Calculated properties

Task: estimate the r²SCAN+rVV10 result for Zr2TiSe3Te3 (space group P3m1).
Answer: volume per atom 27.2 Å³/atom

Task: estimate the revPBE0 result for ZrMnRhGe (space group F-43m).
Answer: volume per atom 14.7 Å³/atom